Sc2O3 (Ia-3), N migration by the vacancy mechanism, bixbyite, on O's site, paired with a vacancy of O, charge +1 / HSE / E$_{mig}$ for 3D diffusion: 1.49 eV / highest saddle-point energy for solute jumps: 1.39 eV
orthorhombic EuAuIn$_4$ (001) (Cmcm, orthorhombic), terminated by a half layer of In over In and EuAuIn / r²SCAN / outward displacement of the outermost In atoms relative to the slab centre: -0.43 Å